Calculated properties

At the r2SCAN meta-GGA level, trigonal ScInAlN₃ [P3m1, trigonal] shows an a-axis length of 3.394 Å and a lattice parameter c of 16.20 Å. At the r2SCAN meta-GGA level, Ge_Sb in hexagonal Hf₄AlC₂Sb [P6̄m2, hexagonal] (1 of 4 replaced) shows an a-axis length of 3.311 Å, a lattice parameter c of 14.05 Å, a mean distance between the dopant and its 12 nearest neighbours of 3.126 Å and a relative change in volume per atom of -1.073 %.